rhombohedral Fe$_{15}$Mn$_{2}$Sm$_{2}$ in R$\bar{3}$m, No. 166 by r2SCAN → E$_{form}$ 0.06 eV per atom
tetragonal In$_{2}$Rh$_{2}$Sn in P4/mbm, No. 127 by r2SCAN → E$_{form}$ -0.36 eV per atom
Ti3Ru4Al in R-3m by r2SCAN → E$_{form}$ -0.86 eV per atom
tetragonal AgBaGe$_{2}$Mg in I$\bar{4}$m2, No. 119 by r2SCAN → E$_{form}$ -0.48 eV per atom
Na6(PF6)F6 in P-1 by r2SCAN → E$_{form}$ -2.74 eV per atom
tetragonal Nb$_{4}$Si$_{3}$W in I4/mcm, No. 140 by r2SCAN → E$_{form}$ -0.63 eV per atom
tetragonal Hf$_{3}$MnN$_{4}$ in I4/mmm, No. 139 by r2SCAN → E$_{form}$ -1.62 eV per atom
rhombohedral FeLi$_{2}$O$_{6}$Pu in R3, No. 146 by r2SCAN+U → E$_{form}$ -2.23 eV per atom
hexagonal Ga$_{2}$Mg$_{6}$Ru in P$\bar{6}$2m, No. 189 by r2SCAN → E$_{form}$ -0.10 eV per atom
LaPt2Al in P63/mmc by r2SCAN → E$_{form}$ -1.20 eV per atom
tetragonal AgAu$_{2}$ in I4/mmm, No. 139 by r2SCAN → E$_{form}$ -0.06 eV per atom
orthorhombic Rh$_{3}$Ta$_{2}$Ti in Cmmm, No. 65 by r2SCAN → E$_{form}$ -0.59 eV per atom
tetragonal AuFeMn$_{2}$N in P4/mmm, No. 123 by r2SCAN → E$_{form}$ -0.36 eV per atom
monoclinic NpSn$_{2}$Te$_{6}$Tl$_{3}$ in C2/m, No. 12 by r2SCAN+rVV10 → E$_{form}$ -0.51 eV per atom
trigonal CNSi$_{2}$V$_{4}$ in P$\bar{3}$m1, No. 164 by r2SCAN → E$_{form}$ -0.71 eV per atom
monoclinic O$_{5}$PuTi in C2/m, No. 12 by r2SCAN → E$_{form}$ -2.87 eV per atom